First-principles data

We ran RPBE ΔSCF on r²SCAN+rVV10 geometries on a Ti atom (in Cl3Ti; bonded to 3 Cl, and to 3 Au of the surface) of the adsorbed product of the step TiCl4 → TiCl3* + Cl* on adsorbate-free Au(111) (0.86 nm⁻² coverage) (remark: its lab check passed, but had no case like this; the real surface's full reconstruction is left out; its calibration, in a metal, may not carry over; the product may have lower forms; less sure for a transition metal in a compound) and found that its Ti 2p3/2 core-level binding energy (CLBE, Fermi-level reference, aligned to one measured peak) is 455.50 eV.
We ran LAK ΔSCF on r²SCAN geometries on a Ti atom (bonded to 5 N at 2.06 to 2.15 Å and 1 O at 2.12 Å; bonded to the added O; 2.2 Å into the electrode from the electrode's outer plane) at O on N's site (in the electrode's outer plane) in a stack of TiN(001)/amorphous SiO2/TiN(001) with an excess of 1.7 O atoms nm⁻² (remark: atoms' shifts narrowly missed their lab check; one small model of the interface) and found that its Ti 2p3/2 XPS peak position in binding energy (EF = 0, calibrated to one measured peak) is 455.15 eV and its shift in the titanium 2p binding energy from its average in the interior of the electrode in the structure without the defect is 0.18 eV.
We ran r²SCAN ΔSCF on r²SCAN+rVV10 geometries on a surface Ti atom (bonded to 5 N, and to N of the adsorbate; 0.2 Å above the adsorbate-free surface's top heavy atom) beside the adsorbed product of the step SiH2(NHtBu)2 → SiH2(NHtBu)* + NHtBu* on clean TiN(100) surface (0.86 nm⁻² coverage) (remark: its lab check passed, but had no case like this; the program warned about the relaxation's electronic state; its calibration, in a metal, may not carry over; the product may have lower forms) and found that its Ti 2p3/2 core-level binding energy (CLBE, Fermi-level reference, aligned to one measured peak) is 455.27 eV.
We ran r²SCAN ΔSCF on r²SCAN+rVV10 geometries on a Ti atom (in Cl3Ti; bonded to 3 Cl, and to 2 O of the surface) of the adsorbed product of the step TiCl4 → TiCl3* + Cl* on clean (010) surface of β-Ga2O3 (0.73 nm⁻² coverage) (remark: its lab check passed, but had no case like this; the surface is metastable, as it has a lower form; its calibration, in a metal, may not carry over; the product may have lower forms; less sure, as electrons probably drifted into a level that the hole pulls down; less sure for a transition metal in a compound) and found that its binding energy Eb of the titanium 2p3/2 level with respect to the vacuum level of the surface without adsorbates (calibrated to one measured line) is 463.72 eV.
When a surface Ti atom (bonded to 6 O; 1.5 Å below the adsorbate-free surface's top heavy atom) beside intact adsorbed HfI4 on hydroxylated anatase TiO2(001), with 4.7 terminal OH per nm² (coverage 0.78 per nm²) is calculated with PBEsol ΔSCF on r²SCAN+rVV10 geometries (remark: its lab check passed, but had no case like this; the real surface's full reconstruction is left out; its calibration, in a metal, may not carry over; less sure, as electrons probably drifted into a level that the hole pulls down; less sure for a transition metal in a compound), the binding energy Eb of the titanium 2p3/2 level with respect to the vacuum level of the surface without adsorbates (calibrated to one measured line) is 463.20 eV.
When an added Ti atom (bonded to 4 O at 1.87 to 2.00 Å and 2 Mo at 3.02 to 3.37 Å; 2.3 Å into the amorphous Al2O3 from the electrode's outer plane) at Ti on Al's site (2.3 Å into the amorphous Al2O3 from the electrode's outer plane) in a stack of amorphous Al2O3 sandwiched between Mo(110) electrodes with 6.2 additional O atoms/nm² is calculated with LAK ΔSCF on r²SCAN geometries (remark: atoms' shifts narrowly missed their lab check; one small model of the interface; the stack has a lower, rebuilt form; includes a wider rearrangement of the stack; atoms move off their sites; a final state screened by an electron from the metal, up to 1 eV under the poorly screened one; the oxide's binding energies are probably too high), the Ti 2p3/2 XPS peak position in binding energy (EF = 0, calibrated to one measured peak) is 455.69 eV.
When a surface Ti atom (bonded to 2 H and 9 Ti, and to C of the adsorbate; 0.2 Å above the adsorbate-free surface's top heavy atom; one of 2 alike) beside reacted SiMe3(NHSiMe3) (split into C6H12NSi2 (on Ti) and 7 × H (on Ti)) on adsorbate-free Ti(0001) (0.84 nm⁻² coverage) is calculated with r²SCAN ΔSCF on r²SCAN+rVV10 geometries (remark: its lab check passed, but had no case like this; other products may be lower), the Ti 2p3/2 core-level binding energy (CLBE, Fermi-level reference, aligned to one measured peak) is 453.96 eV, the Ti 2p3/2 chemical shift referenced to the substrate's own Ti 2p3/2 line is 0.23 eV, the initial-state Ti 2p3/2 chemical shift referenced to the substrate signal is 0.29 eV and the relaxation contribution to the Ti 2p3/2 chemical shift with respect to the substrate peak is -0.06 eV.
When a Ti atom (bonded to 1 C at 2.08 Å, 4 Al at 2.77 to 2.92 Å and 4 Ti at 2.88 to 2.98 Å; 3.3 Å from the defect's centre; 4.1 Å into the electrode from the electrode's outer plane) at Cl on C's site (0.8 Å into the electrode from the electrode's outer plane) in a stack of Ti3AlC–monoclinic HfO2–Ti3AlC junction with all three layers (001)-oriented is calculated with r²SCAN ΔSCF (remark: atoms' shifts narrowly missed their lab check; one small model of the interface; includes a wider rearrangement of the stack; the stack's own moments are left out), the Ti 2p3/2 XPS peak position in binding energy (EF = 0, calibrated to one measured peak) is 454.06 eV and the shift in the titanium 2p binding energy from its average in the interior of the electrode in the structure without the defect is -0.12 eV.
We ran RPBE ΔSCF on r²SCAN+rVV10 geometries on a surface Ti atom (bonded to 7 Si, and to F of the adsorbate; level with the adsorbate-free surface's top heavy atom) beside reacted SF4 (split into S (on Si and Ti), 3 × F (on Ti) and F (on Si and Ti)) on pristine (001) facet of C54-type TiSi2 (0.64 nm⁻² coverage) (remark: its lab check passed, but had no case like this; the thin slab distorts; the surface is metastable, as it has a lower form; its calibration, in a metal, may not carry over; other products may be lower) and found that its Ti 2p3/2 core-level binding energy (CLBE, Fermi-level reference, aligned to one measured peak) is 453.88 eV.